Simulation summary

Crystal & Symmetry & Theory & Volume [Å³ per atom] \\
\hline
HfMoP & P-62m & DFT (PBEsol) & 15.3 \\